Computed values

compound; space group; system; method; DOS within ~0.4 eV of EF [states/eV per atom]
Nb9Mo7; Pm-3m; W substituting for Nb (next to 8 Nb), 1 in 18; vdW-DF3-opt1; 0.707